Formula	System	Functional	Remark	Result
a Si vacancy with added 2 H near the interface of amorphous SiO2 on amorphous InGaZnO4	1.8 Å into the amorphous SiO2 from interface 1	DFT (r2SCAN)	one site in one model; shallow levels aren't counted; includes a wider rearrangement of the stack	energetically favored charge state with the Fermi level at the top of the valence band of amorphous InGaZnO$_4$ 2 e; charge state of lowest formation energy at the conduction band minimum of amorphous InGaZnO$_4$ -2 e
O vacancy with added S near the amorphous Al$_2$O$_3$/amorphous InGaZnO$_4$ interface	within non-crystalline InGaZnO$_4$, 0.7 Å from interface no. 2	HISS	one site in one model; shallow levels aren't counted; the passivant doesn't stay bonded at the defect; includes a wider rearrangement of the stack; a more oxidized form may be more stable; its depth differs with its charge	energetically favored charge state with the Fermi level at the top of the valence band of amorphous InGaZnO$_4$ 6 e